Calculations on transition state 2 of the In(OH)F(H2O)-OIn(OH)2(H2O) + HF2⁻ reaction in aqueous solution (In–O scission, cluster model of In2O3) (3 further explicit waters, etchant at 1 mol/L, a path on which the metal first binds the new group; at this point: In-F forms) with B3LYP-D4/C-PCM yield an In–O distance to the leaving group of 2.159 Å, an imaginary frequency magnitude of 103 cm^-1, an incipient In–F bond length of 2.854 Å and an angle between the incoming and leaving groups at the reaction center of 98 deg.